DFT results

r²SCAN ΔSCF predicts that the (Zr(Al)–v(Al)) defect complex in 2H-AlN (charge -2, atom: N with 2 Al at 1.80 Å and 1 Zr at 1.93 Å, 1.9 Å from the defect) (remark: such values missed their lab check) has a binding-energy shift of the N 1s photoemission peak from its position in the defect-free material of -2.06 eV, an initial-state term of ΔE_B(N 1s) (defective minus perfect crystal) of -1.73 eV and a final-state contribution to the N 1s core-level shift relative to the perfect crystal of -0.33 eV.
PBEsol ΔSCF on r²SCAN+rVV10 geometries gives an N atom (bonded to N) of intact adsorbed N2O on amorphous HfO2 with 6.7 F per nm² (coverage 0.84 per nm²) (remark: not checked against measurements; one small patch, and a learned potential made the glass; the surface is metastable, as it has a lower form; less sure, as electrons probably drifted into a level that the hole pulls down) a N 1s binding energy shift relative to N bonded to N in gas-phase N₂O of -0.46 eV.